First-principles data

| formula | system | method | remark | result |
|---|---|---|---|---|
| AlN | complex of an oxygen substitutional on nitrogen and a zirconium substitutional on aluminum (O_N–Zr_Al), lowest-energy structure taken separately for each charge | HSE06 | the spin is unsure; not checked against measurements | transition level above valence band (+1/0) 4.43 eV; pressure coefficient of the transition level's height above the valence band (+1/0) 5 meV/GPa; pressure coefficient of the transition level's depth below the conduction band (+1/0) 38 meV/GPa |
| amorphous InGaZnO4 (cooled at 3 K/ps) | In atom (with a share of the trapped electrons; neighbours O at 2.22, 2.22, 2.25, 2.50 and 2.58 Å; nearest metal In at 2.86 Å; 1.9 Å from the defect) at an O vacancy (charge 0; the missing O was bonded to 2 In and 2 Zn; nearest metals In at 1.9 Å, In at 1.9 Å, Zn at 2.2 Å, Zn at 2.3 Å and Ga at 3.4 Å) | r²SCAN ΔSCF | not checked against measurements; a learned potential made the glass | core-level In 3d binding-energy shift (relative to its element's mean in the defect-free film) 0.28 eV |